Calculated properties

transition-state theory on rev-vdW-DF2//r2SCAN+rVV10 (no better than guessing on published processes) run on clean Ru(0001) vs. amorphous HfO2 with 6.7 OH/nm², initial uptake of HfCl4 after the inhibitor butylamine (100 Pa; a layer with a one-molecule gap in each cell wherever it stays), precursor at 10 Pa (remark: this method missed its lab check on sticking probabilities; first steps on ideal surfaces, not a film's selectivity; one patch of a glass that a learned potential made; this approach missed its lab check on selectivity; uptake on Ru(0001) may be too high) finished: log10 of the uptake rate ratio of Ru(0001) to HfO2 at 150 °C = 0.0